Computed values

[G0W0@ωB97X-D3(BJ)//ωB97X-D3(BJ)] gaseous IMe, name: 1,3-dimethylimidazol-2-ylidene (remark: not checked against measurements): vertical ionization energy from occupied level 15 (counted from the HOMO, degenerate levels as one) = 22.2 eV, vertical ionization energy from occupied level 16 (counted from the HOMO, degenerate levels as one) = 23.0 eV, vertical ionization energy from occupied level 17 (counted from the HOMO, degenerate levels as one) = 24.5 eV, vertical ionization energy from occupied level 18 (counted from the HOMO, degenerate levels as one) = 28.1 eV, vertical ionization energy from occupied level 19 (counted from the HOMO, degenerate levels as one) = 30.9 eV